We ran r2SCAN+U on perovskite CoYbO<sub>3</sub> (remark: the magnetic order is undecided) and found that its largest atomic moment is 0.94 μB and its magnetisation is 0.23 T.